Computed values

1. Ba₃Au₂Ge₂ (Immm): r²SCAN imaginary part of the interband dielectric function at 0.5 eV 38, imaginary part of the interband dielectric function at 0.75 eV 18, imaginary part of the interband dielectric function at 1 eV 16, imaginary part of the interband dielectric function at 1.25 eV 14, imaginary part of the interband dielectric function at 1.5 eV 13, imaginary part of the interband dielectric function at 2 eV 12
2. V7W6 (R-3m): r²SCAN imaginary part of the interband dielectric function at 0.5 eV 88, imaginary part of the interband dielectric function at 0.75 eV 50, imaginary part of the interband dielectric function at 1 eV 46, imaginary part of the interband dielectric function at 1.25 eV 37, imaginary part of the interband dielectric function at 1.5 eV 33, imaginary part of the interband dielectric function at 2 eV 32
3. Sr₅CaZn₆ (Cmmm): r²SCAN imaginary part of the interband dielectric function at 0.5 eV 66, imaginary part of the interband dielectric function at 0.75 eV 42, imaginary part of the interband dielectric function at 1 eV 16, imaginary part of the interband dielectric function at 1.25 eV 9.4, imaginary part of the interband dielectric function at 1.5 eV 7.4, imaginary part of the interband dielectric function at 2 eV 12
4. YPd₄Ga₆ (P6̄m2): r²SCAN imaginary part of the interband dielectric function at 0.5 eV 94, imaginary part of the interband dielectric function at 0.75 eV 77, imaginary part of the interband dielectric function at 1 eV 42, imaginary part of the interband dielectric function at 1.25 eV 38, imaginary part of the interband dielectric function at 1.5 eV 26, imaginary part of the interband dielectric function at 2 eV 17